First-principles data

ordered Hf0.5Zr0.5N (C2/m, no. 12)
functional: PET-OMAD-S (machine-learned potential)
lowest optical-branch frequency at the BZ center (negative for an imaginary mode): 94.51 cm^-1

Be2ScN2Cl (P-6m2)
functional: SevenNet-l3i5+D3(BJ) (machine-learned potential)
lowest optical-branch frequency at the BZ center (negative for an imaginary mode): 81.00 cm^-1

Ti3Ni3Al2 intermetallic (Pm, no. 6)
functional: MEAM (force field)
lowest optical-branch frequency at the BZ center (negative for an imaginary mode): 97.88 cm^-1

cadmium mercury telluride (Cd2HgTe3) (I-4m2, no. 119), (001) biaxial strain, ε_∥ = -2.4%, ε_⊥ = 0
functional: PBEsol
lowest optical-branch frequency at the BZ center (negative for an imaginary mode): 18.32 cm^-1

sodium magnesium fluoride (NaMgF3) (Pm-3m, no. 221)
functional: PBEsol
lowest optical-branch frequency at the BZ center (negative for an imaginary mode): -36.47 cm^-1
average ε_∞: 1.935
long-wavelength index of refraction (isotropic average): 1.391
n_e − n_o: 0.000
measured: NaMgF3 (neighborite, Pnma): refractive index 1.364 (at 589 nm, mean, nearly isotropic), size of the birefringence 0.003 (at 589 nm)

β-MoSi2
functional: PBE
lowest optical-branch frequency at the BZ center (negative for an imaginary mode): 190.7 cm^-1

ZrSi5C6 (R3, no. 146)
functional: PET-OMAD-S (machine-learned potential)
lowest optical-branch frequency at the BZ center (negative for an imaginary mode): 146.9 cm^-1

orthorhombic SiSe2 (Ibam), +3% biaxial strain in the (100) plane
functional: r2SCAN+D3(BJ)
lowest optical-branch frequency at the BZ center (negative for an imaginary mode): 51.03 cm^-1

wurtzite BeO (P63mc, no. 186), (10-10) biaxial strain, ε_∥ = +2.4%, ε_⊥ = 0
functional: revPBE+D3(BJ)
remark: doubtful
lowest optical-branch frequency at the BZ center (negative for an imaginary mode): 358.3 cm^-1

ordered Si0.5Ge0.5 (Imm2, no. 44), ε_biax = -2.25% in the (100) plane
functional: PBE
lowest optical-branch frequency at the BZ center (negative for an imaginary mode): 97.76 cm^-1

hexagonal-diamond Ge (P63/mmc, no. 194), [1-100], [0001] shear strain component = +3%
functional: r2SCAN
lowest optical-branch frequency at the BZ center (negative for an imaginary mode): 52.03 cm^-1

Ga2PAs (P3m1), -3% biaxial strain in the (10-10) plane
functional: PBEsol
lowest optical-branch frequency at the BZ center (negative for an imaginary mode): 53.34 cm^-1

hcp Ag
functional: PET-OMat-S (machine-learned potential)
lowest optical-branch frequency at the BZ center (negative for an imaginary mode): 65.89 cm^-1

L10 PtNi (P4/mmm, no. 123), under 16 GPa pressure
functional: AM05
lowest optical-branch frequency at the BZ center (negative for an imaginary mode): 225.0 cm^-1

SiCO4 (Cmmm)
functional: rev-vdW-DF2
lowest optical-branch frequency at the BZ center (negative for an imaginary mode): -680.9 cm^-1

Au2FI (Amm2, no. 38)
functional: PBE+D3(BJ)
lowest optical-branch frequency at the BZ center (negative for an imaginary mode): 64.01 cm^-1

wurtzite SiC, ε_biax = -0.75% in the (0001) plane
functional: PET-OMat-S (machine-learned potential)
lowest optical-branch frequency at the BZ center (negative for an imaginary mode): 256.2 cm^-1

YNbCS (R3m, no. 160)
functional: PET-OMat-S (machine-learned potential)
lowest optical-branch frequency at the BZ center (negative for an imaginary mode): 153.9 cm^-1

ordered Cd0.5Hg0.5S (R3m, no. 160), +0.5% uniaxial deformation along [11-20]
functional: PET-MAD-S 1.6 (machine-learned potential)
lowest optical-branch frequency at the BZ center (negative for an imaginary mode): 26.08 cm^-1

ordered AlSb0.25P0.75 (P-43m, no. 215), +2% uniaxial deformation along [001]
functional: GFN1-xTB (tight binding)
lowest optical-branch frequency at the BZ center (negative for an imaginary mode): 75.45 cm^-1

zirconium oxide (ZrO2) (P42/nmc, no. 137), ε_biax = +3.6% in the (001) plane
functional: rigid-ion Morse (force field)
remark: doubtful
lowest optical-branch frequency at the BZ center (negative for an imaginary mode): 350.6 cm^-1

CHf3O8 (R3m)
functional: MACE-MPA-0 (machine-learned potential)
lowest optical-branch frequency at the BZ center (negative for an imaginary mode): -180.4 cm^-1

rubidium lanthanum hafnium oxide (RbLaHf2O6) (P4/mmm, no. 123)
functional: MACE-MPA-0 (machine-learned potential)
lowest optical-branch frequency at the BZ center (negative for an imaginary mode): -75.51 cm^-1

lithium bismuth selenide (LiBiSe2) (P4mm, no. 99)
functional: PET-MAD-S 1.6 (machine-learned potential)
lowest optical-branch frequency at the BZ center (negative for an imaginary mode): 56.71 cm^-1